Calculated properties

| formula | space group | system | method | result |
|---|---|---|---|---|
| Na2PdH6 | Fm-3m | +2% uniaxial strain along [001] | r²SCAN+D3(BJ) | lowest optical phonon at the zone centre (negative if imaginary) 149.6 cm⁻¹; mean electronic relative permittivity 3.369; long-wavelength refractive index (mean over directions) 1.835; birefringence (extraordinary less ordinary index) -0.002 |
| YLaP₂ | No. 123 | - | PET-MAD-S 1.6 (machine-learned potential) | lowest optical phonon at the zone centre (negative if imaginary) 101.0 cm⁻¹ |
| NaCaBi | F-43m | - | DFT (LDA) | lowest optical phonon at the zone centre (negative if imaginary) 143.9 cm⁻¹ |
| MgNi2P2 | I4/mmm | - | optPBE-vdW | lowest optical phonon at the zone centre (negative if imaginary) 113.4 cm⁻¹ |